Computed values

r2SCAN+rVV10 gives Ti2AlN(0001) [P6_3/mmc] on top of Li(100) [Im-3m] a separation work of 2.03 J/m², a shortest nearest-neighbor distance across the interface of 2.80 Å and a work function difference (film minus the substrate) of 1.86 eV.
r2SCAN+rVV10 predicts that Ta2O5(100) [C2/c] on top of YScO3(110) [Pnma] has a separation work of 1.92 J/m², a shortest nearest-neighbor distance across the interface of 1.99 Å and an interface dipole of 2.17 eV.
r2SCAN+rVV10 gives Rb2HgO2(001) [I4/mmm] on top of HfGeTe4(010) [Cmc2_1] a separation work of 0.149 J/m², a shortest nearest-neighbor distance across the interface of 3.47 Å and an interface dipole of -1.27 eV.
r2SCAN+rVV10 gives Pm-3m HfRu(110) on R-3m RbNdO2(10-14) (remark: this method failed a lab check: work of separation) a separation work of 1.29 J/m².
r2SCAN+rVV10 predicts that P6322 Ni3N(11-21) on Pnma InSbS3(001) (remark: this method failed a lab check: work of separation) has a separation work of 1.44 J/m².
r2SCAN+rVV10 predicts that R-3m RbLuSe2(11-20) on P21/c ZrO2(110) has a separation work of 0.928 J/m², a shortest nearest-neighbor distance across the interface of 2.20 Å and an interface dipole of 0.598 eV.
r2SCAN+rVV10 gives ZnTe(110) [F-43m] on top of Ta3N5(001) [Cmcm] a separation work of 0.598 J/m², a shortest nearest-neighbor distance across the interface of 1.97 Å and an interface dipole of 0.230 eV.
r2SCAN+rVV10 predicts that MnF2(100) [P4_2/mnm] on top of SnO2(100) [P4_2/mnm], lattice match 2 has a separation work of 2.22 J/m², a shortest nearest-neighbor distance across the interface of 2.02 Å and an interface dipole of -0.479 eV.
r2SCAN+rVV10 predicts that Nb3Sn(100) [Pm-3n] on top of SrRuO3(101) [Pnma] has a separation work of 5.40 J/m², a shortest nearest-neighbor distance across the interface of 1.97 Å and a work function difference (film minus the substrate) of -1.10 eV.
r2SCAN+rVV10 gives Li(100) [Im-3m] on top of YB4(001) [P4/mbm] a separation work of 3.06 J/m², a shortest nearest-neighbor distance across the interface of 2.19 Å and a work function difference (film minus the substrate) of -1.65 eV.
r2SCAN+rVV10 predicts that NaLuS2(10-14) [R-3m] on top of NaCl(100) [Fm-3m] has a separation work of 0.777 J/m², a shortest nearest-neighbor distance across the interface of 2.74 Å and an interface dipole of 0.918 eV.
r2SCAN+rVV10 gives Pd(111)/LaInO3(100) (remark: this method failed a lab check: a work of adhesion's change between two substrates) an ideal work of separation (W_sep) of 1.58 J/m², a work of adhesion Wad (at most 2γ_metal) of 1.58 J/m² and a Young's contact angle of 99.5 °.
r2SCAN+rVV10 gives Pm-3m CsPbCl3(100) on R-3c Al2O3(0001) a separation work of 1.03 J/m², a shortest nearest-neighbor distance across the interface of 2.25 Å and an interface dipole of 0.117 eV.
r2SCAN+rVV10 gives C2/c Ba2ZnO3(001) on Pm-3m SrTiO3(100) a separation work of 2.40 J/m², a shortest nearest-neighbor distance across the interface of 1.84 Å and an interface dipole of -2.35 eV.
r2SCAN+rVV10 gives Pt(111) [Fm-3m] on top of YSF(0001) [P6_3/mmc], lattice match 2 (remark: this method failed a lab check: work of separation) a separation work of 0.544 J/m².
r2SCAN+rVV10 predicts that NdPt2(100) [Fd-3m] on top of CuTe(001) [Pmmn] has a separation work of 1.82 J/m², a shortest nearest-neighbor distance across the interface of 2.54 Å and a work function difference (film minus the substrate) of -1.98 eV.